DFT results

Q: What does evGW0@r²SCAN give for ordered TlCd₀.₅Zn₀.₅F₃ in Fm3̄m (at the lattice parameters of Cs₂CdZnF₆)?
A: The calculated minimum direct band gap is 7.212 eV.

Task: estimate the vdW-DF-cx result for ordered Rb₀.₅K₀.₅Sr₀.₇₅Ca₀.₂₅Bi in Fmm2 (remark: doubtful: it includes the strain energy of another functional's geometry).
Answer: formation energy from the elements -0.71 eV/atom